{"compound": "AlGa₄PAs₄", "space_group": "Cm", "system": "(010) surface plane, film 7.9 angstroms in thickness", "method": "PBEsol", "γ_surf [J m⁻²]": 0.74}
{"compound": "Hg₂SSe", "space_group": "Cm", "system": "(010) surface plane, film 4.3 angstroms in thickness", "method": "PET-OMAD-S (machine-learned potential)", "γ_surf [J m⁻²]": 0.14}
{"compound": "hexagonal close-packed zirconium", "system": "(101̄1) surface plane, film 4.9 angstroms in thickness", "method": "PET-MAD-S 1.6 (machine-learned potential)", "remark": "doubtful: the cells may differ in a second way, such as a distortion that only some of them made, so their differences needn't come from the stated change", "γ_surf [J m⁻²]": 1.54, "experimental value": "Zr (α (hcp), P63/mmc): mean surface energy 1.9 J/m²"}
{"compound": "Ni₄GeSi", "space_group": "Pmn2₁", "system": "(100) surface plane, film 7.5 angstroms in thickness", "method": "PET-OMat-S (machine-learned potential)", "γ_surf [J m⁻²]": 1.74}
{"compound": "rutile (titanium dioxide)", "system": "(110) surface plane, film 9.7 angstroms in thickness", "method": "PBEsol+U", "remark": "doubtful: it includes the strain energy of another functional's geometry", "γ_surf [J m⁻²]": 0.91, "experimental value": "TiO2 (rutile, P42/mnm): mean surface energy 2.2 J/m² (anhydrous surface)"}
{"compound": "BaCeO2F2", "space_group": "R3m", "system": "(11-20) surface, 4.1 Å film", "method": "r2SCAN", "remark": "doubtful: it includes the strain energy of another functional's geometry", "γ_surf [J m⁻²]": 0.50}
{"compound": "MoWSi₄", "space_group": "Cmmm", "system": "(010) surface plane, film 3.9 angstroms in thickness", "method": "PBEsol", "γ_surf [J m⁻²]": 2.63}
{"compound": "NbWMo2", "space_group": "Cmm2", "system": "(010) surface, 6.8 Å film", "method": "r2SCAN+rVV10", "γ_surf [J m⁻²]": 3.41}
{"compound": "BaSnS2", "space_group": "P21/c", "system": "(010) surface, 18.0 Å film", "method": "r2SCAN", "remark": "doubtful: it includes the strain energy of another functional's geometry", "γ_surf [J m⁻²]": 0.24}
{"compound": "cassiterite (tin dioxide)", "system": "(100) surface plane, film 12.1 angstroms in thickness", "method": "MACE-MPA-0+D3(BJ) (machine-learned potential)", "γ_surf [J m⁻²]": 1.48}
{"compound": "rutile germanium dioxide", "space_group": "P4₂/mnm", "system": "(101) surface plane, film 9.7 angstroms in thickness", "method": "MACE-MPA-0+D3(BJ) (machine-learned potential)", "γ_surf [J m⁻²]": 1.79}
{"compound": "Sn₂Si₃CGe₄", "space_group": "Imm2", "system": "(010) surface plane, film 7.9 angstroms in thickness", "method": "PBEsol", "remark": "doubtful: it includes the strain energy of another functional's geometry", "γ_surf [J m⁻²]": 0.89}